Simulation summary

rigid-ion Morse (force field) run on CaSnO3 in R-3 finished: lowest optical phonon at the zone centre (negative if imaginary) = 175.2 cm⁻¹
rVV10 run on ordered Zr0.75Ti0.25Se0.5Te1.5 in P2/m, #10, under biaxial strain of -1% in the (001) plane finished: lowest optical phonon at the zone centre (negative if imaginary) = 33.85 cm⁻¹
DFT (PBEsol) run on TiVCN in R3m, #160 finished: lowest optical phonon at the zone centre (negative if imaginary) = 198.5 cm⁻¹
r2SCAN meta-GGA run on SnCaK2S4 in P2/m, #10 finished: lowest optical phonon at the zone centre (negative if imaginary) = 71.51 cm⁻¹
DFT (PBEsol) run on NiAuP in P4/nmm, #129 finished: lowest optical phonon at the zone centre (negative if imaginary) = 40.10 cm⁻¹
HSE06+D3 run on γ-H4NBr in P4/nmm, -0.75% uniaxial strain along [100] finished: lowest optical phonon at the zone centre (negative if imaginary) = 74.35 cm⁻¹
rVV10 run on SnGaAlI6 in R3, #146, under uniaxial strain of +1% in the [1-100] direction, other dimensions fixed finished: lowest optical phonon at the zone centre (negative if imaginary) = 25.89 cm⁻¹
HSE06 hybrid DFT run on MgHgSn2P4 in I-4, -0.8% uniaxial strain along [001] finished: lowest optical phonon at the zone centre (negative if imaginary) = 55.83 cm⁻¹
DFT (PBEsol) run on NbTi2C2 in R-3m finished: lowest optical phonon at the zone centre (negative if imaginary) = 161.3 cm⁻¹
HSE06 hybrid DFT run on InCu3 in Pm-3m, #221 finished: lowest optical phonon at the zone centre (negative if imaginary) = 110.7 cm⁻¹
r2SCAN meta-GGA run on Zn2SrF6 in C2/m, #12, under biaxial strain of +1.2% in the (001) plane finished: lowest optical phonon at the zone centre (negative if imaginary) = 76.87 cm⁻¹, mean electronic relative permittivity = 2.143, long-wavelength refractive index (mean over directions) = 1.464
PET-OMAD-S (machine-learned potential) run on Y2ZrN3 in P-3m1, at 16 GPa finished: lowest optical phonon at the zone centre (negative if imaginary) = 162.4 cm⁻¹